Simulation summary

Compound & Space group & System & Functional & Remark & Result \\
\hline
interstitial O in amorphous In-Ga-Zn oxide (In:Ga:Zn = 2:1:3) & - & charge -1, with O bonded to Zn at 2.00 Å, In at 2.22 Å, In at 2.28 Å, In at 2.40 Å & r2SCAN & a learned potential made the glass & Bader charge of that O -1.03 e \\
amorphous oxide of In and Zn in the atomic ratio 2:1 & - & O atom (of a hydroxyl; neighbours Zn at 1.96 Å (which has 4 O), In at 2.12 Å (6 O); H at 0.990 Å; 0.99 Å from the defect) at interstitial H (charge -1; as a hydroxyl; nearest metals In at 2.5 Å, Zn at 2.5 Å, In at 2.6 Å, In at 2.7 Å and In at 3.0 Å) & LAK on r²SCAN geometries & such values missed their lab check; a learned potential made the glass; it may ionize in a larger cell; metals trap two of the electrons, and in HSE06 such forms are almost never as stable as charge +1; the sign means little, as η is near 1 & ¹⁷O QCC (C_Q) -4.37 MHz; EFG asymmetry parameter η 0.86 \\
zircon-type HfSiO$_4$ & - & Co-on-Hf substitution, charge -2, spin 3/2, about Cs symmetry, nucleus: O with 1 Si at 1.61 Å, 1 Co at 2.15 Å and 1 Hf at 2.16 Å, 2.15 Å from the atom with the most spin, mean of 2 alike & HSE06 & the sign means little, as η is near 1 & ¹⁷O quadrupole coupling constant 2.81 MHz; EFG asymmetry parameter η 0.99 \\
α-cristobalite SiO$_2$(101) surface with 4.9 single silanol groups per nm² & - & O atom (in CoHO2; bonded to H and O) of the adsorbed product of the step O-Co(C5H5)* + H2O2 → O-Co(OOH)* + CpH (earlier: CoCp2 binds at O-H and loses Cp as CpH), adsorbate coverage of 0.61 per nm² & r²SCAN on r²SCAN+rVV10 geometries & the product may have lower forms & O Bader charge (ground state) -0.65 e; final-state Bader charge of O, including the core-hole charge -0.62 e; ΔN$_{Bader}$ of the adsorbate (core-hole state minus ground state, overestimates charge transfer) 0.28 \\
hexagonal La$_2$O$_3$ & P-3m1 & complex formed by a Hf-on-La substitution and a N-on-O substitution, charge +1, spin 1/2, on the O site with 6 La at a mean 2.73 Å, about C1 symmetry, nucleus: N with 1 Hf at 2.32 Å, 1 O at 2.63 Å and 5 La at 2.65 to 3.28 Å, part of the defect and with the most spin & HSE06 & this charge is never the stable one & principal component of A(¹⁴N) with the smallest absolute value -18.3 MHz; nitrogen-14 hyperfine interaction tensor eigenvalue with the middle absolute value -19.1 MHz; largest-magnitude principal value of the ¹⁴N hyperfine tensor 88.3 MHz; core contribution to A$_{iso}$(¹⁴N) -37.3 MHz \\
NH2 adsorbed on hydroxylated monoclinic ZrO2(001), with 7.5 bridging OH per nm² & - & coverage 0.93 per nm², intact & RPBE-D3//r²SCAN+rVV10 & not checked against measurements & adsorption energy (negative if bound) -0.83 eV \\
ZnO(10-10) (wurtzite), fluorinated, 11.9 F per square nanometre & - & surface Zn atom (bonded to 2 O and F, and to I of the adsorbate; 1.1 Å below the adsorbate-free surface's top heavy atom) beside reacted SiH2I2 (split into FH2ISi (with F from the slab, with no bond to the surface) and I (on Zn)), adsorbate coverage of 0.75 per nm² & HSE06 ΔSCF on r²SCAN+rVV10 geometries & its lab check passed, but had no case like this; the surface is metastable, as it has a lower form; its calibration, in a metal, may not carry over; other products may be lower & Zn 2p3/2 core-level binding energy (CLBE, from the surface's pre-adsorption vacuum level, aligned to one measured peak) 1028.34 eV \\
Ta-substituted 2H-MoS$_2$ (P63/mmc, 3.12% of Mo replaced, N_Ta = 5.8×10²⁰ cm⁻³) & - & bulk layered compound, periodic impurities in the neutral charge state, lattice vectors from r2SCAN+rVV10 before doping, SOC off & LAK on r²SCAN+rVV10 geometries & the same calculation in HSE06 missed its lab check & calculated Δ(E$_C$ − E$_V$) on doping for the host-like band edges -0.038 eV \\